DFT results

## Al4NiYb (space group Cmcm, No. 63)
PBEsol results
phonon-limited resistivity at 300 K along the best direction: 6.51 μΩ cm
ratio of the highest to the lowest resistivity by direction: 3.59
phonon-limited resistivity at 77 K by Ziman's formula: 1.45 μΩ cm
rise of the phonon-limited resistivity with temperature at 300 K: 0.379 % per K
Drude lifetime of the electrons at 300 K: 30.4 fs
plasma energy in PBEsol: 3.84 eV

## Y2GaI2 (space group P-3m1)
PBEsol results
phonon-limited resistivity at 300 K along the best direction: 56.59 μΩ cm
ratio of the highest to the lowest resistivity by direction: 30.84
phonon-limited resistivity at 77 K by Ziman's formula: 16.76 μΩ cm
rise of the phonon-limited resistivity with temperature at 300 K: 0.35 % per K
Drude lifetime of the electrons at 300 K: 10.8 fs
plasma energy in PBEsol: 2.33 eV

## ScSe (space group P63/mmc, No. 194)
PBEsol results
phonon-limited resistivity at 300 K along the best direction: 26.62 μΩ cm
ratio of the highest to the lowest resistivity by direction: 1.51
phonon-limited resistivity at 77 K by Ziman's formula: 4.79 μΩ cm
rise of the phonon-limited resistivity with temperature at 300 K: 0.37 % per K
Drude lifetime of the electrons at 300 K: 10.6 fs
plasma energy in PBEsol: 3.67 eV

## TlPd5P (space group P4/mmm, No. 123)
PBEsol results
phonon-limited resistivity at 300 K along the best direction: 8.68 μΩ cm
ratio of the highest to the lowest resistivity by direction: 1.80
phonon-limited resistivity at 77 K by Ziman's formula: 2.20 μΩ cm
rise of the phonon-limited resistivity with temperature at 300 K: 0.36 % per K
Drude lifetime of the electrons at 300 K: 37.1 fs
plasma energy in PBEsol: 3.27 eV

## BaAuTl3 (space group I4mm)
PBEsol results
phonon-limited resistivity at 300 K along the best direction: 32.89 μΩ cm
ratio of the highest to the lowest resistivity by direction: 2.42
phonon-limited resistivity at 77 K by Ziman's formula: 9.95 μΩ cm
rise of the phonon-limited resistivity with temperature at 300 K: 0.34 % per K
Drude lifetime of the electrons at 300 K: 4.8 fs
plasma energy in PBEsol: 5.00 eV

## SnTlSr (space group P63mc, No. 186)
r²SCAN results
phonon-limited resistivity at 300 K along the best direction: 36.16 μΩ cm
ratio of the highest to the lowest resistivity by direction: 3.11
phonon-limited resistivity at 77 K by Ziman's formula in r2SCAN: 15.76 μΩ cm
rise of the phonon-limited resistivity with temperature at 300 K in r2SCAN: 0.337 % per K
Drude lifetime of the electrons at 300 K in r2SCAN: 6.1 fs
plasma energy in r2SCAN: 3.48 eV

## BePd2YSi (space group I4mm, No. 107)
PBEsol results
phonon-limited resistivity at 300 K along the best direction: 20.66 μΩ cm
ratio of the highest to the lowest resistivity by direction: 1.59
phonon-limited resistivity at 77 K by Ziman's formula: 3.82 μΩ cm
rise of the phonon-limited resistivity with temperature at 300 K: 0.385 % per K
Drude lifetime of the electrons at 300 K: 10.4 fs
plasma energy in PBEsol: 4.15 eV

## SnLu4CN2 (space group P3m1, No. 156)
PBEsol results
phonon-limited resistivity at 300 K along the best direction: 25.99 μΩ cm
ratio of the highest to the lowest resistivity by direction: 72.79
resistivity at 300 K of a square wire 8 nm wide: 37.0 μΩ cm